First-principles data

Ba₂LaRuO₆ (space group P1̄, No. 2), substitutional Sr on the La site, 1/4 substitution by r2SCAN meta-GGA (remark: not the ground state) => net spin magnetization integrated over the cell 11 μ_B, maximum local spin moment 1.675 μ_B
CdI₂ (space group P3̄m1, No. 164), substitutional Se on the I site (site 2 of 5), 1/30 substitution by r²SCAN+rVV10 => net spin magnetization integrated over the cell 1 μ_B, maximum local spin moment 0.562 μ_B
Li3CuCl4 (space group R3m), neutral Cu vacancy, 32-atom cell by WC (remark: doubtful: the moment doesn't fit the electron count, so bands are partly filled on this k-mesh) => net spin magnetization integrated over the cell 0.783 μ_B, maximum local spin moment 0.184 μ_B
Cs₂LiTlCl₆ (space group Fm3̄m, No. 225), neutral missing Cs atom, simulation box of 30 atoms by rMS-RPBEl (remark: doubtful) => net spin magnetization integrated over the cell 0.992 μ_B